Computed values

We ran PBEsol on AgPt (space group P4/mmm) and found that its Young's modulus (Hill average) is 139.8 GPa and its highest zone-centre vibration of the computed cell is 197.9 cm⁻¹.